Calculated properties

amorphous 1:4:1 indium-gallium-zinc oxide, O atom (bonded to 1 In, 1 Ga and 2 Zn at 1.85 to 2.28 Å), melt-quench model no. 1, without defects
functional: HSE06 on r2SCAN geometries
remark: such values missed their lab check; a learned potential made the glass
¹⁷O C_Q: -3.22 MHz

low-density non-crystalline InGaZnO$_{4}$ (mass density 4.75 g/cm³), O atom (bonded to 2 In and 1 Ga at 1.83 to 2.22 Å), melt-quench model no. 7, without defects
functional: LAK on r2SCAN geometries
remark: such values missed their lab check; a learned potential made the glass; the sign means little, as η is near 1
¹⁷O C_Q: -2.87 MHz

amorphous 5:1:3 indium-gallium-zinc oxide, O atom (bonded to 2 In and 1 Zn at 1.99 to 2.09 Å), melt-quench model no. 1, without defects
functional: HSE06 on r2SCAN geometries
remark: such values missed their lab check; a learned potential made the glass
¹⁷O C_Q: 4.47 MHz

amorphous 3:1:2 indium-gallium-zinc oxide, O atom (bonded to 1 In, 1 Ga and 1 Zn; 3.53 Å from the defect) at interstitial H (charge +1; as a hydroxyl; nearest metals In at 2.5 Å, Zn at 2.5 Å, Zn at 2.5 Å, Ga at 2.7 Å and Ga at 3.0 Å)
functional: r²SCAN
remark: such values missed their lab check; a learned potential made the glass
¹⁷O C_Q: 4.36 MHz
EFG asymmetry parameter η: 0.65